* InGaZnO4 in the amorphous phase, Zn atom (neighbours O at 1.99, 2.08, 2.14 and 2.21 Å; H at 1.72 Å; nearest metal In at 3.05 Å; 1.72 Å from the defect) at an O vacancy holding one H (charge -1; as H on metal; the missing O was bonded to 2 Ga and 1 Zn; nearest metals Ga at 1.9 Å, Zn at 2.1 Å, Ga at 2.7 Å, Ga at 3.1 Å and Zn at 3.4 Å): r2SCAN ΔSCF (remark: not checked against measurements; a learned potential made the glass; it may ionize in a larger cell; metals trap two of the electrons, and in HSE06 such forms are almost never as stable as charge +1; without the cell's charged background, about 0.2 eV higher per unit of positive charge) Zn 2p binding energy relative to the average for zinc in the defect-free film 0.12 eV